First-principles data

Task: estimate the r²SCAN+rVV10 result for CuCd2InSe4 (space group Cm).
Answer: density 5.69 g cm⁻³, formation energy with respect to competing phases 28 meV per atom, cohesive energy (E_coh) 3.13 eV per atom and DOS at EF 0.01 per eV per atom

Q: What does r²SCAN give for V2MnRu4Sn (space group P4/mmm)?
A: The density is 9.89 g cm⁻³, the cohesive energy (E_coh) is 5.47 eV per atom and the DOS at EF is 0.39 per eV per atom.